DFT results

DFT (r2SCAN) predicts that the (10-10) surface of aluminum nitride (AlN) has a semi-local DFT electron affinity (EA) of 1.28 eV and an ionization potential (semilocal DFT) of 6.17 eV. Measurements on AlN (P63mc) find an ionisation energy of 9.5 eV (air-exposed epitaxial film, unchanged after sputter and anneal, synchrotron ARUPS). Measurements on AlN (wurtzite, P63mc) find an electron affinity of 1.9 eV (298 K).
r2SCAN+rVV10 predicts that the (110) surface of MgHgCd2S4 (I-42m, No. 121) has a semi-local DFT electron affinity (EA) of 4.66 eV and an ionization potential (semilocal DFT) of 6.32 eV.
r2SCAN+rVV10 predicts that the (001) surface of CaSeO4 (I41/a) has a semi-local DFT electron affinity (EA) of 4.14 eV and an ionization potential (semilocal DFT) of 8.15 eV.